First-principles data

tetragonal MoRh$_2$O$_6$ (P4$_2$/mnm) / r2SCAN with spin–orbit coupling (remark: The undoped crystal's own electrons and holes change the coefficient by 10 μV/K or more up to 10²¹ per cm³ at 300 K, up to 10²¹ at 600 K and up to 10²¹ at 900 K, and the second set's often at heavier doping and lower temperature too. Those values, of which some even have their sign reversed, hang on the overlap, and on giving electrons and holes the same relaxation time. r2SCAN can close a real gap. HSE06 gives these bands a gap of 0.63 eV) / intrinsic thermopower at 600 K: -7 uV/K
PtS$_2$ (0001) (P$\bar{3}$m1)/InN (0001)A (P6$_3$mc) / r2SCAN+rVV10 / interface dipole barrier: 0.58 eV
orthorhombic SnGe$_2$Te$_2$Se (Cmc2$_1$) / r2SCAN+rVV10 shifted to the HSE06 gap / direct absorption coefficient at 589 nm: 44 per μm
Pd2Ag8Au (C2/m) / r2SCAN meta-GGA / unsigned quadrupole coupling constant (QCC) of Au: 12.0 MHz / max. NQR freq. (Au): 6.19 MHz
rhombohedral Ni$_9$Mg$_2$Y (R$\bar{3}$m) / r2SCAN with spin–orbit coupling / MCA constant: -0.14 MJ/m³ / magnetic anisotropy ΔE: -0.015 meV per magnetic atom
tetragonal In$_7$AuSr$_2$ (P4mm) / r2SCAN meta-GGA / zz component of the Au electric-field-gradient tensor in its principal axis system: -12.6 ×10²¹ V/m² / η of the EFG at Au: 0.00 / unsigned quadrupole coupling constant (QCC) of Au: 166 MHz / max. NQR freq. (Au): 83.1 MHz
trigonal ScAgRbBr$_6$ (P312) / HSE06 hybrid DFT / highest Ag on-site moment magnitude within atom-centered spheres: 0.30 Bohr magnetons / highest Br on-site moment magnitude within atom-centered spheres: 0.17 Bohr magnetons
Fe3PtN (Pm-3m), neutral Pt vacancy, Pt-rich / r2SCAN meta-GGA (remark: ends as Fe on Pt's site beside a vacancy of Fe) / E$_f$: 1.67 eV
orthorhombic In$_9$Au$_2$Y$_3$ (Immm) / r2SCAN meta-GGA / zz component of the Au electric-field-gradient tensor in its principal axis system: 4.97 ×10²¹ V/m² / η of the EFG at Au: 0.86 / unsigned quadrupole coupling constant (QCC) of Au: 65.7 MHz / max. NQR freq. (Au): 36.7 MHz
rhombohedral Fe$_7$V$_6$ (R$\bar{3}$m) / r2SCAN with spin–orbit coupling / MCA constant: 0.74 MJ/m³ / magnetic anisotropy ΔE: 0.068 meV per magnetic atom / anisotropy field B$_a$: 3.2 T / κ (magnetic hardness): 1.67 / upper limit of the energy product: 67 kJ/m³
sulvanite NbCu$_3$S$_4$, based on the r2SCAN crystal structure / G₀W₀@r2SCAN, plus r2SCAN's shift by spin-orbit coupling / calculated minimum direct band gap: 3.18 eV
TaSe$_3$ (001) (P2$_1$/m)/SiO$_2$ (100) (I$\bar{4}$2d) Schottky contact / r2SCAN+rVV10 with HSE06 band edges (remark: this method failed a lab check: a barrier's change between two metals on one substrate) / Φ$_{Bn}$: 3.61 eV / Φ$_{Bp}$: 4.21 eV
SmPdIn (P-62m) / r2SCAN meta-GGA / lowest volume plasmon energy E$_p$: 11.92 eV / hyperbolic window width: 0.00 eV
tetragonal AlZn$_2$Fe (I4/mmm) / r2SCAN with spin–orbit coupling / m$_{orb}$(Fe) for M ∥ c: 0.042 Bohr magnetons / m$_{orb}$(Al) for M ∥ c: -0.004 Bohr magnetons / Fe orbital moment for magnetization along the a axis: 0.050 Bohr magnetons / Al orbital moment for magnetization along the a axis: -0.001 Bohr magnetons
monoclinic IrPdSr$_2$O$_6$ (C2/m) / r2SCAN with spin–orbit coupling / μ$_{orb}$ of Ir (spins ∥ b): -0.008 Bohr magnetons / Ir orbital magnetic moment (spin quantization axis along [1 0 −0.70]): 0.004 Bohr magnetons
MnGaB (Cmmm) / r2SCAN meta-GGA (remark: With all its spins parallel, the crystal lies 8.3 meV per spin above this order in r2SCAN, which is far less than in the model. So its spins don't follow the model, and none of these values can be relied on) / maximum magnon velocity v$_{max}$: 25 km/s / lowest magnon velocity: 8.7 km/s